Compound & Space group & Case & Method & Remark & Result \\
\hline
gas-phase dissociation GeMe(NH2)2 → GeMe(NH2) + NH2 & - & - & r²SCAN-D4//ωB97X-D3(BJ) & not checked against measurements & BDE at 0 K 1.92 eV \\
the aqueous cleavage of the Si-N bond of Si(NH2)F2-N(SiH3)2 (a cluster model of silicon nitride) by F⁻ & - & 3 further explicit waters, etchant at 1 mol/L, an alternative to the lowest path found, associative path & DLPNO-CCSD(T)/CBS//B3LYP-D4 plus ωB97M-V/SMD solvation & this method missed its lab check; ωB97M-V's Si-N barriers are far below those from measured etch rates & maximum Gibbs energy rise from the reactants or any minimum to a later transition state at 25 °C 76.4 kJ/mol \\
amorphous phase of In-Ga-Zn-O with 3:1:1 cation stoichiometry & - & In atom (bonded to 5 O; 3.07 Å from the defect) at interstitial H (charge +1; as a hydroxyl; nearest metals In at 2.4 Å, In at 2.5 Å, In at 2.6 Å, Ga at 3.1 Å and In at 3.1 Å) & HSE06 on r²SCAN geometries & such values missed their lab check, which had only other elements; a learned potential made the glass & QCC C_Q for In-115 -224 MHz \\
an N vacancy near the interface of Si4O5N2 on Si(001) & - & 0.1 Å into the amorphous Si4O5N2 from interface 2, at a site bonded to 3 Si & HISS & one site in one model; a metastable level in HSE06; the defect moves or rebonds away from this site; the same calculation in HSE06 missed its lab check & ε(+1/0) − E_VBM, Si 1.35 eV \\
alpha-quartz silicon dioxide & P3_221 & oxygen interstitial, ground-state structure at each charge state q & HSE06 hybrid DFT & not checked against measurements & charge-state transition level (-1/0) referenced to the VBM 4.19 eV; pressure derivative of the (0/-1) level position above the valence-band maximum -53 meV/GPa; d(EC − ET)/dp, 0/-1 level 158 meV/GPa \\
hydroxylated anatase TiO2(001) (4.7 terminal OH per nm²) with adsorbed CF2 & - & adsorbed as the whole molecule, 0.78 per square nanometre & r²SCAN+rVV10 & the gap nearly closes, so it's sensitive to the cell and method; the real surface's reconstruction is left out; a bond of the surface opens & d_min(C_ads-O_surf) 1.36 Å; largest adsorption-induced change in C-F bond length 0.065 Å \\
Zr2NiP2 & P6_3/mmc & r2SCAN-relaxed structure & PBEsol + Boltzmann transport with a constant mean free path & the same calculation in r2SCAN missed its lab check & effective carrier density derived from the magnitude of the averaged Hall coefficient at 295 K 0.384 ×10²² cm⁻³; ratio of Hall mobility to mean free path (in nm) at 295 K 3.71 cm2/V·s \\
monoclinic (P21/c) Hf0.5Zr0.5O2 with Al on 3.12% of cation sites and F on 1.56% of anion sites & - & cell and ions relaxed to zero stress, single Zr16Hf15AlO63F SQS cell & GGA-PBEsol & not checked against measurements & shortest cell edge in the pseudocubic setting 5.109 Å; length of the middle pseudocubic axis 5.173 Å; longest pseudocubic axis 5.296 Å \\